Simulation summary

Crystal & Space group & System & Functional & Remark & Result \\
\hline
LaSnTaO6 & P21/c & - & r2SCAN+rVV10 & - & enthalpy of formation -3.01 eV atom⁻¹ \\
Sr3Nb2As4 & P21/m & - & r2SCAN & the magnetic order is undecided & maximum local moment m_max 0.18 μ_B; saturation magnetic polarisation Js 0.02 T; absolute spin polarisation at the Fermi level 1 %; energy change from FM to the most stable non-FM ordering 0.0 meV per magnetic atom \\
(202̄1) Co1 Fe1 Si1 surface & P6̄2m, hexagonal & - & r2SCAN & - & E_surf 2.15 J/m2 \\
CaYNiF7 & P63mc & - & r2SCAN+U & - & cell volume per atom 16.7 Å³ per atom \\
SrYSnSb3 & P-3m1 & - & PET-MAD, harmonic, on a structure that the potential relaxed and DFT didn't & - & lowest Γ-point optical phonon frequency from a machine-learned potential (negative if imaginary) 16 1/cm; ω_max(Γ) (MLIP, no LO-TO splitting) 175 1/cm; lowest phonon frequency at cell-doubling wavevectors from a machine-learning potential (negative if imaginary) 8 1/cm; wavenumber of the largest imaginary mode from a machine-learned force field (written as negative, 0 if absent) 0 1/cm; MLIP maximum phonon frequency 175 1/cm; mean phonon frequency ⟨ω⟩ (MLIP) 106 1/cm \\
PtCd & P213 & - & r2SCAN+rVV10 & - & enthalpy of formation -0.25 eV atom⁻¹ \\
Co2 Hf3 Pd13 Sn2 & C2/m, monoclinic & - & PBEsol & the magnetic order is undecided & total magnetic moment per atom 0.08 Bohr magnetons per atom \\
delafossite CuAlO2 & R-3m & no spin & HSE06 & - & computed E_gap 3.48 eV \\
Er2 O36 Ru12 Sr3 & P3̄m1, trigonal & bands: r2scan & r2SCAN & - & bandwidth W of the frontier d manifold 2.38 eV; maximum hopping amplitude t_max of the frontier d bands 0.488 eV; dimensionality of the network of ions linked by large transfer integrals 2; on-site energy spread within the frontier d manifold 0.32 eV \\
Ba2CuCoN2 & P2/c & - & r2SCAN & - & enthalpy of formation -0.53 eV atom⁻¹ \\
MgMoCo & F-43m & - & r2SCAN & - & total magnetic moment per atom 0.00 Bohr magnetons per atom \\
Ti2WMo2Mn6In & Immm & - & r2SCAN & - & enthalpy of formation 0.07 eV atom⁻¹ \\
HfV4O6 & Pnma & transition: Néel & HSE06 fit to orders, Monte Carlo & - & T_N (HSE06, fit to magnetic configurations) 538 K \\
MnFe3Si4 & R3 & (3-1-21) surface & r2SCAN & - & E_surf 2.01 J/m2 \\
Ge5 Nb1 & P2/c, monoclinic & - & r2SCAN & - & theoretical density 6.43 g/cm3; energy above the convex hull of competing phases 138 meV/atom; atomization energy per atom 4.33 eV atom⁻¹; DOS at the Fermi level 0.25 per eV per atom \\
In2 Si1 & C2/m, monoclinic & non-spin-polarized & r2SCAN & - & computed E_gap 0.00 eV \\